Computed values

Se2Cl (space group C2/m, no. 12), phosphorus substituting for selenium (P_Se) (3-fold site), 1 in 24; r2SCAN+D4+SOC (remark: doubtful: it includes the strain energy of another functional's geometry); substitution energy: 0.08 eV
NaLi2BiBr6 (space group R3), neutral Br vacancy (site 2 of 2), 40-atom cell; HSE06; computed widest gap near the Fermi level: 1.778 eV; computed gap between filled and empty levels: 1.772 eV; net spin moment of the cell: 1 μB; largest spin moment on one atom: 0.435 μB
ErAu2In (space group Fm-3m); HSE06; net moment: 0.71 μB/atom
Pt4AgZn5 (space group P4/mmm), neutral Pt vacancy (site 2 of 2), 40-atom cell; r2SCAN; density of states within about 0.4 eV of the Fermi level: 0.234 states/eV per atom
CsVCl6(110) surface (space group F-43m, no. 216), 10.6 Å film; HISS; electron affinity: 6.01 eV
CaAlGaB2O7 (space group R3c); BEEF-vdW (remark: doubtful: it includes the strain energy of another functional's geometry); energy of formation: -2.66 eV/atom
CaNiN (space group P42/mmc), Co substituting for Ni, 1 in 8; r2SCAN; substitution energy: 0.21 eV
Y6Ni6AlGa2 (space group Immm, no. 71); PET-OMat-S (machine-learned potential); energy of formation: -0.57 eV/atom
ZnTa2N4 (space group Fd-3m), C substituting for N, 1 in 32; r2SCAN; computed widest gap near the Fermi level: 0.924 eV; computed gap between filled and empty levels: 0.000 eV
Ni8P (space group I4/mmm); r2SCAN (remark: doubtful); elastic constant C44: 120.0 GPa; Poisson's ratio (Hill average): 0.328; longitudinal speed of sound in a polycrystal: 6.120 km/s; transverse speed of sound in a polycrystal: 3.096 km/s; elastic Debye temperature: 473.2 K
ordered Hf0.5Zr1.5SnN (space group P3m1, no. 156), titanium substituting for zirconium (Ti_Zr) (site 1 of 3), 1 in 12; PBEsol; substitution energy: 0.26 eV
AgFeI4 (space group I-4, no. 82), neutral vacant silver site (Va_Ag), 30-atom cell, from the pure elements; PBEsol (remark: not the ground state); defect formation energy: 0.72 eV
BaYNO(010) surface (space group Pca2_1, no. 29), 8.4 Å film; HISS; computed smallest direct gap: 2.094 eV
SrNiSi2, (11-20) film, about 10 Å thick (on the ordered crystal's own axes), with Ir for the outermost Ni; HSEsol; computed band gap: 0.00 eV
Mg5PdZn2 (space group Fmmm, no. 69); r2SCAN; density of states within about 0.4 eV of the Fermi level: 0.299 states/eV per atom
Ag2SnTe3(010) surface (space group Fdd2, no. 43), 20.3 Å film; r2SCAN (remark: doubtful: it includes the strain energy of another functional's geometry); surface energy: 0.30 J/m2
MgSc2In(110) surface (space group Pmmm, no. 47), 5.2 Å film; r2SCAN+SOC; work function: 3.77 eV
SiGe (space group P21/m); r2SCAN; lattice constant a: 5.544 Å; lattice constant b: 3.925 Å; lattice constant c: 7.844 Å; β of the conventional cell: 90.03 °
HfZrCoSi2(100) surface (space group I-4m2, no. 119), 3.8 Å film; r2SCAN; net moment: 0.20 μB/atom
LaCo2 (space group Fd-3m, no. 227), rhodium substituting for cobalt (Rh_Co), 25% Rh; LDA; density of states within about 0.4 eV of the Fermi level: 1.176 states/eV per atom; spin polarisation near the Fermi level: -38.48 %; net spin moment of the cell: 1.556 μB; largest spin moment on one atom: 0.634 μB
Nb2Fe3Co (space group P6_3/mmc, no. 194), zinc substituting for iron (Zn_Fe), 1 in 18; PBEsol; substitution energy: 0.41 eV
hexagonal perovskite Ba5Ta4O15, iridium substituting for tantalum (Ir_Ta) (3-fold site), 1 in 4; SevenNet-0 (machine-learned potential); substitution energy: 8.36 eV
Pd2Cu(101) surface (space group I4/mmm, no. 139), 13.2 Å film; MGGAC; computed band gap: 0.00 eV
NbWV2S8 (space group P3m1, no. 156), tantalum substituting for niobium (Ta_Nb), 1 in 4; HSE06+D3(BJ) (remark: doubtful: the run may have ended in a false, metastable or unconverged electronic or spin state); density of states within about 0.4 eV of the Fermi level: 0.108 states/eV per atom; spin polarisation near the Fermi level: -16.19 %; net spin moment of the cell: 9.856 μB
L21 HfNi2Al, neutral aluminum-on-nickel antisite (Al_Ni), 32-atom cell; WC; density of states within about 0.4 eV of the Fermi level: 0.633 states/eV per atom
PtCuAl6 (space group Pmmm, no. 47); HSE06; density of states within about 0.4 eV of the Fermi level: 0.305 states/eV per atom
Zn3S2Se (space group P3m1), N substituting for S (site 1 of 2), 25% N; PBEsol; lattice constant c: 9.401 Å; mean distance from the doped site to its 4 nearest neighbours: 2.286 Å; change in volume per atom: -4.464 %
BaGa3Al4 (space group P4/mmm, no. 123), lanthanum substituting for barium (La_Ba), 1 in 4; PET-OMat-S (machine-learned potential); substitution energy: -0.32 eV
Mo2CoNiSi2 (space group R3m), (11-20) surface, 5.8 Å film; r2SCAN+rVV10; surface energy: 2.24 J/m2
YInSnBr6 (space group P312), neutral Br vacancy, 27-atom cell; HSE06; computed widest gap near the Fermi level: 1.636 eV; computed gap between filled and empty levels: 1.568 eV; net spin moment of the cell: 1 μB; largest spin moment on one atom: 0.310 μB
FeB-type hafnium monosilicide, neutral silicon self-interstitial (Si_i), 32-atom cell, Si-rich; PBEsol; defect formation energy: 4.34 eV
MnFe14Co (space group Cmmm), neutral Fe vacancy (site 3 of 6), 32-atom cell; PBEsol; density of states within about 0.4 eV of the Fermi level: 1.071 states/eV per atom; spin polarisation near the Fermi level: 26.71 %; net spin moment of the cell: 63.27 μB; largest spin moment on one atom: 2.301 μB